Sn₃Si₇ (I4̄m2) by DFT (r2SCAN) => V/N 24.0 Å³/atom
B₇N₆As (R3m) by DFT (r2SCAN) => V/N 7.3 Å³/atom
LiCuGa2Se4 (I-4), -0.75% uniaxial strain along [110] by DFT (r2SCAN) => V/N 22.4 Å³/atom
In₂CoSn (P6₃/mmc) by MACE-MPA-0 (machine-learned potential) => V/N 20.6 Å³/atom